First-principles data

formula; symmetry; system; functional; remark; Hf-177 isotropic HFCC [MHz]; dipolar ¹⁷⁷Hf hyperfine coupling constant T (A∥ = a_iso + 2T) [MHz]
HfO₂; Pca2₁; titanium atom occupying a hafnium lattice site (Ti_Hf), charge -2, spin 1, about C1 symmetry, nucleus: Hf with 7 O at 2.06 to 2.23 Å, 3.38 Å from the atom with the most spin; r2SCAN on HSE06 geometries; "hardly checked against measurements for such a metal; the electron may be partly the host's own; the isotropic part lacks core polarization"; 2.54; -0.17